DFT results

## CeU3B3C5 in Pmm2
DFT-r2SCAN results
mean bond length at the Ce site for 11-fold coordination: 2.642 Å